DFT-LDA predicts that an isolated sheet of GeTaVS6 has an ionization potential (IP) of 5.81 eV.

PET-OMAD-S (machine-learned potential) gives HfW3C2 (P6_3/mmc, no. 194) (-2% (0001) biaxial strain) a V/N of 12.9 Å³ per atom.